Calculated properties

Si (elemental silicon), H–H complex (H$_{\mathrm{i}}$–H$_{\mathrm{i}}$), most stable geometry for each charge state by HSE06 → relaxation volume of the defect with charge 0 4.8 Å3, (dE_f/dε_∥)_min over orientations, (001) biaxial strain, tension positive, q = 0 -41 meV/%, biaxial strain coefficient of the defect formation energy ((001) plane, tensile positive), highest value over all orientations, charge state 0 -35 meV/%, rate of change of the formation energy with uniaxial-stress tensile strain along [110], q = 0, lowest value over orientations -19 meV/%, highest slope of formation energy vs. tensile strain among defect orientations, uniaxial stress along [110], charge 0 -16 meV/%
aqueous conversion of [Ca(OH)2(H2O)6] (distorted dodecahedral, singlet) to [Ca(OH)2(H2O)5] (capped trigonal prismatic, singlet), water gained or lost referenced to the liquid by ωB97M-V/SMD//B3LYP-D4 with no outer waters (remark: not checked against measurements) → ΔG⦵ at 25 °C -1.9 kJ mol⁻¹
the reaction Ru(C6H6)(chd)* → Ru(chd)* + C6H6* on Ru(0001), chd: 1,3-cyclohexadiene by optB88-vdW//rev-vdW-DF2 (remark: this method puts whole depositions too far uphill) → reaction energy E$_{rxn}$, non-interacting separate adsorbates -2.51 eV
(101) surface of α-cristobalite SiO$_{2}$ with a single-silanol density of 4.9 nm⁻², Cl atom (in Cl3HOTa; bonded to Ta; Cl-Ta 2.26 Å) of the adsorbed product of the step O-TaCl4* + H2O → O-TaCl3(OH)* + HCl (earlier: TaCl5 binds at O-H and loses Cl as HCl), coverage = 0.61/nm2 by PBEsol ΔSCF on r2SCAN+rVV10 geometries (remark: not checked against measurements; the product may have lower forms) → Cl 2p3/2 core-electron binding energy (CEBE) shift referenced to the mean CEBE of the inequivalent Cl atoms attached to Ta in an isolated TaCl$_{5}$ molecule -0.50 eV
Rh(111) + adatom, reaction Rh(HCOO)3* → Rh(HCOO)3(g) at the added Rh atom (originally bonded to 3 Rh), periodic surface cell, 1.55 nm² in area by rev-vdW-DF2//r2SCAN+rVV10 (remark: not checked against measurements; a state may be metastable; its electronic state is in doubt; r2SCAN+rVV10's magnetism here may be an artefact) → E$_{des}$ of the etch product 3.19 eV
a-InGaZnO$_{4}$, O atom (bonded to 2 In and 2 Zn; 3.14 Å from the defect) at interstitial H (charge +1; as a hydroxyl; nearest metals In at 2.5 Å, Ga at 2.5 Å, Zn at 2.5 Å, In at 2.5 Å and In at 3.0 Å) by r²SCAN (remark: such values missed their lab check; a learned potential made the glass) → NQCC C_Q for ¹⁷O -1.30 MHz, asymmetry η$_{Q}$ of the quadrupole coupling tensor 0.50
bare W(110) versus amorphous Si3N4 with 4.3 NH2 and 4.3 NH per nm², initial uptake of WCl5 after the inhibitor aniline (100 Pa; a layer with a one-molecule gap in each cell wherever it stays), precursor at 10 Pa by transition-state theory on rev-vdW-DF2//r2SCAN+rVV10 (no better than guessing on published processes) (remark: this method missed its lab check on sticking probabilities; first steps on ideal surfaces, not a film's selectivity; one patch of a glass that a learned potential made; the slab has a lower form; this approach missed its lab check on selectivity; uptake on W(110) may be too high) → log10[uptake rate on W(110) / uptake rate on Si$_{3}$N$_{4}$] at 250 °C 0.0, log10[uptake rate on W(110) / uptake rate on Si$_{3}$N$_{4}$] at 400 °C 0.0, log10[uptake rate on W(110) / uptake rate on Si$_{3}$N$_{4}$] at 550 °C 0.0
(111) face of TiN with a full O adlayer, one-third H-capped, occupying the positions of the missing next N layer, reacted NEt3 (turned into C6H16N (with H from the slab, with no bond to the surface)), coverage = 1.08/nm2 by r2SCAN on r2SCAN+rVV10 geometries (remark: an idealized termination; other products may be lower) → electron work function (EWF) with adsorbate 1.98 eV
W (wolfram) (space group Im-3m), F–vacancy complex, vacancies in thermal equilibrium, F$_{2}$ partial pressure of 1 bar, neglecting compound formation by r2SCAN+rVV10 on rescaled r2SCAN geometries (remark: not checked against measurements) → log10 of the equilibrium concentration of dissolved F in atoms per host atom at 100 °C -33.5, log10 of the equilibrium concentration of dissolved F in atoms per host atom at 400 °C -19.9, log10 of the equilibrium concentration of dissolved F in atoms per host atom at 800 °C -13.4
atomic Br adsorbed on hydroxylated α-Al2O3(0001), with 15.3 bridging OH per nm², adsorbate loading of 0.73 per nm² by r2SCAN+rVV10 → shortest bond length between an Br atom of the adsorbate and an O atom of the surface 2.47 Å, O-H(surf)···Br hydrogen bond length (shortest, H···Br) 2.62 Å
amorphous oxide of In and Zn in the atomic ratio 2:1, 12 O atoms (those within 4 Å of the defect) at an O vacancy (charge +2; the missing O was bonded to 3 In and 1 Zn; nearest metals Zn at 1.9 Å, In at 2.3 Å, In at 2.6 Å, In at 2.7 Å and In at 3.2 Å) by r²SCAN (remark: not checked against measurements; a learned potential made the glass; without the cell's charged background, about 0.2 eV higher per unit of positive charge) → mean initial-state O 1s core-level shift (CLS) in binding energy vs. the same atoms without the defect 0.24 eV
C$_{2}$H$_{4}$_ads on platinum (111) by rev-vdW-DF2 → closest C(ads)–Pt(surf) contact 2.11 Å, carbon–hydrogen bond length in the adsorbate 1.10 Å, intramolecular C–C bond length of the adsorbed species 1.49 Å
AlN (wurtzite), Sc content 16.7% of cation sites, (0001) thin film, 0% epitaxial strain, one Al$_{40}$Sc$_{8}$N$_{48}$ SQS supercell, lowest unconstrained path found for ferroelectric switching of 48 f.u. by PBEsol (remark: not checked against measurements) → ferroelectric switching barrier 75.0 meV per formula unit
W$_{2}$C (tungsten semicarbide) (space group P-31m), diffusion of interstitial Ag by r²SCAN → Bader charge of Ag in the lowest-energy configuration -0.18 e, magnetic moment of Ag in the lowest-energy state 0.0 μ_B, ΔV$_{rel}$ (ground state) 15.5 Å3, shortest Ag-C distance in the lowest-energy state 2.30 Å, shortest Ag-W distance in the lowest-energy state 2.53 Å
gaseous tris(acetylacetonato)iridium (Ir(acac)3), C atom (bonded to H and 2 C; one of 3 alike), isolated, in vacuum by r2SCAN on r2SCAN+rVV10 geometries → ground-state q$_{Bader}$(C) 0.04 e, QTAIM charge of C in the presence of the core hole, including the hole's charge -1.29 e
Ni–Sr pair (neutral atoms, isolated), lowest potential curve found, separated-atom asymptote set to zero by scalar-relativistic PBE0 (remark: not checked against measurements) → interatomic potential energy U(r) at r = 0.25 Å 10795.6 eV, interatomic potential energy U(r) at r = 0.3 Å 7061.4 eV, interatomic potential energy U(r) at r = 0.35 Å 4683.8 eV, interatomic potential energy U(r) at r = 0.4 Å 3255.2 eV, interatomic potential energy U(r) at r = 0.45 Å 2337.1 eV, interatomic potential energy U(r) at r = 0.5 Å 1701.9 eV
amorphous oxide of In and Zn in the atomic ratio 1:5, Zn atom (with a share of the trapped electrons; neighbours O at 1.98, 2.00 and 2.13 Å; nearest metal Zn at 2.56 Å; 1.74 Å from the defect) at an O vacancy (charge 0; the missing O was bonded to 4 Zn; nearest metals Zn at 1.7 Å, Zn at 1.9 Å, Zn at 2.1 Å, Zn at 2.8 Å and Zn at 2.9 Å) by r²SCAN (remark: such values missed their lab check; a learned potential made the glass; it may ionize in a larger cell) → C_Q (e²qQ/h) of ⁶⁷Zn 11.1 MHz, asymmetry η$_{Q}$ of the quadrupole coupling tensor 0.12
polar Pca2₁ HfO$_{2}$ containing Ba on 3.12% of cation sites together with compensating O-site vacancies on 1.56% of O sites, (111) film, 0% biaxial strain, Hf$_{31}$BaO$_{63}$ SQS cell, homogeneous polarization switching via the tetragonal phase by LDA (remark: the same calculation in r2SCAN+rVV10 missed its lab check; the tetragonal structure is distorted; real films switch at far lower fields) → E$_{c}$,int from the path's maximum slope, forward direction 19.2 MV/cm, theoretical intrinsic coercivity from the steepest slope of the polarization-reversal path, backward 8.6 MV/cm
antipolar orthorhombic (Pbca) ZrO$_{2}$ with La on 6.25% of cation sites, compensating vacancies on 1.56% and uncompensated vacancies on 1.56% of O sites, relaxed lattice parameters and positions (zero stress), one Zr$_{30}$La$_{2}$O$_{62}$ SQS, no configurational averaging by r2SCAN+rVV10 (remark: not checked against measurements) → energy relative to the polar orthorhombic Pca2_1 phase -8.6 meV per formula unit
an N vacancy in a stack of amorphous Ta2O5 between TiN(001) electrodes, in the electrode's outer plane at interface 1, at a site bonded to 1 Ta + 5 Ti, 8.6×10¹³ per cm² by LAK (remark: one site in one model; the oxide holds a little charge at the Fermi level; only its sign was checked against measurements) → electron barrier shift (positive for an increase in effective work function) 0.00 eV
AlN (amorphous), reaction Al-N + H2 → Al-H + H-N of one molecule with one Al-N bond, attack at Al 4-fold coordinated by N, leaving N 3-fold coordinated by Al at 107° and 136° to the reacting bond, one 1.79 Å bond chosen for low product energy by transition-state theory on r2SCAN+rVV10 (remark: not checked against measurements; a learned potential made the glass; may be several orders of magnitude too high; the search is unsure in glasses with a metal; the attacked bond doesn't fully break; no tunnelling or back reaction) → log10 rate coefficient (s⁻¹, molecule already at the bond, 25 °C) 4.8, common logarithm of the rate per bond in s⁻¹ at sorption equilibrium with 1 bar of gas at 25 °C -24.6
Si-terminated tetragonal WSi$_{2}$(112) with one W atom 1.2 Å below the surface replaced by Ag, silver relaxes away from the ideal site by rev-vdW-DF2 (remark: this method missed its lab check on pure metals) → substitution energy of Ag for W relative to bulk Ag and bulk W 2.22 eV, E$_{segr}$ from a like site at 5.1 Å depth to this site (negative if exothermic) -0.90 eV
ordered Sc$_{0.125}$Al$_{0.875}$N (space group Cm), Na incorporated on the Al sublattice (Na$_{\mathrm{Al}}$), ordered alloy, substitution at a 2a site surrounded by 4 nitrogen atoms on average 1.91 Å away, grown to best favour this substitution, with sodium and aluminum chemical potentials of 0 and -2.23 eV referenced to the pure elements by r2SCAN with HSE06 band edges (remark: a lower state may be missing; the host itself is unstable; the chemical potentials are unsure; not converged with the cell's size; not checked against measurements) → charge-state -2 formation energy (E$_{F}$ at the VB maximum) 8.13 eV, defect formation energy with E$_{F}$ halfway between the VBM and CBM 2.78 eV
CH$_{3}$CH(CH$_{3}$)NCHCHNH(a) → CH$_{3}$CH(CH$_{3}$)NCHCHN(a) + H(a) on NiSi(111)-Ni/Si by harmonic transition-state theory on RPBE//rev-vdW-DF2 (remark: the surface itself rearranges) → log10 k$_{fwd}$ (s⁻¹) at 200 °C 4.0, log10 k$_{fwd}$ (s⁻¹) at 300 °C 5.8, log10 k$_{fwd}$ (s⁻¹) at 400 °C 7.1
S at the Mo(110)/TiN(111) coincidence interface with Ti-terminated TiN, Γ = 1/0.98 atoms/nm², 14:13 interface supercell, twisted by 0.8°, TiN lattice strained 0.2% and -2.7% by PBEsol (remark: the same calculation in r2SCAN missed its lab check; an idealized interface, with no sites tried inside the TiN) → Rice-Wang change in work of separation per solute atom, solute on the Mo fracture surface (negative if embrittling) -2.91 eV
AlN (wurtzite), B content 16.7% of cation sites, (0001) growth plane, +2% biaxial strain, disorder represented by a single quasi-random Al$_{40}$B$_{8}$N$_{48}$ supercell by r²SCAN (remark: not checked against measurements) → open-circuit LA velocity along c, v$_{L}$^D 10.99 km/s
solid Ti(C11H19O4)2(NMe2)2 (C11H19O4 has SMILES CC(C)(C)OC(=O)C=C([O-])OC(C)(C)C), molecular crystal in the P-1 structure, primitive cell of 4 formula units by rev-vdW-DF2 → mean Ti–O bond distance 2.058 Å, mean Ti–N bond distance 1.936 Å, minimum intermolecular O–H distance 2.40 Å, min. intermol. H-H dist. 2.15 Å, minimum intermolecular C–H distance 2.76 Å
surface reaction CH$_{3}$OH(ad) → CH$_{3}$(ad) + OH(ad) on Si-terminated TiSi$_{2}$(021) (C49 phase, axis order a < c < b) by harmonic transition-state theory on rev-vdW-DF2 (remark: this method missed its lab check on barriers; a structure isn't fully relaxed; a lower path, on which other bonds change too, may exist) → log10 k$_{fwd}$ (s⁻¹) at 200 °C 7.1, log10 k$_{fwd}$ (s⁻¹) at 300 °C 8.2, log10 k$_{fwd}$ (s⁻¹) at 400 °C 9.0, log10 of the reverse rate constant in s⁻¹ at 300 °C, per site at unit coverages -11.0, log10 of the reactive sticking probability at 300 °C -3.7
intermetallic CaPdIn$_{4}$ (space group Cmcm), r2SCAN-optimized geometry with lattice parameters a < c < b by r2SCAN + Boltzmann transport with a constant mean free path (remark: this method missed its lab check) → low-field ordinary Hall constant at 295 K for a field applied along the a direction (positive if hole-like) 2.42 ×10⁻¹⁰ m³/C, ordinary R$_{H}$ (B ∥ b, B → 0, 295 K) 0.340 ×10⁻¹⁰ m³/C, 295 K low-field ordinary Hall coefficient (B along c, electrons negative, holes positive) 2.87 ×10⁻¹⁰ m³/C, directionally averaged low-field Hall coefficient R$_{0}$ at T = 295 K 1.88 ×10⁻¹⁰ m³/C
reaction AlH2(Cp)* → AlH2* + (Cp)* on Al-terminated γ-TiAl(110) by harmonic transition-state theory on RPBE//rev-vdW-DF2 (remark: a bond is so stretched that an adsorbate may be little more than its pieces) → log10 k$_{fwd}$ (s⁻¹) at 200 °C 5.6, log10 k$_{fwd}$ (s⁻¹) at 300 °C 6.8, log10 k$_{fwd}$ (s⁻¹) at 400 °C 7.7
m-hafnium dioxide, Hf vacancy (V$_{\mathrm{Hf}}$), spin-polarized, total moment 0 μB at charge state 0 and 1 μB at charge state -1 by HSE06 (remark: a lower electronic state was found; the carrier changes its orbital on the way; one vibration describes it poorly; from an extrapolated curve; such barriers missed their lab check, and real ones can be far lower) → classical activation energy for electron capture at charge 0, from the CC diagram 0.04 eV
gas-phase silylation Rh(hfac)(CO)2 + Si2H6 → Rh(SiH3)(CO)2 + SiH3OC(CF3)(CHC(CF3)(O)), hfac: hexafluoroacetylacetonate by transition-state theory with Eckart tunneling on PW6B95-D3(BJ)//ωB97X-D3(BJ) (remark: not checked against measurements) → log10 k at 100 °C (high-pressure limit, k in cm³ molecule⁻¹ s⁻¹) -26.3, log10 k at 200 °C (high-pressure limit, k in cm³ molecule⁻¹ s⁻¹) -23.9, log10 k at 300 °C (high-pressure limit, k in cm³ molecule⁻¹ s⁻¹) -22.3, log10 k at 400 °C (high-pressure limit, k in cm³ molecule⁻¹ s⁻¹) -21.2